Computed values

- Pd$_{3}$KO$_{6}$ (#63): GGA-PBEsol (remark: the magnetic order is undecided) largest atomic moment 0.17 μB, magnetisation 0.00 T, size of the spin polarisation at Fermi level 0.0 %, lead of parallel spins over the best other order -1 meV per magnetic atom
- CsTiF4 (P4/mmm): GGA-PBEsol (remark: the magnetic order is undecided) largest atomic moment 0.69 μB, magnetisation 0.11 T, size of the spin polarisation at Fermi level 100 %, lead of parallel spins over the best other order 0.0 meV per magnetic atom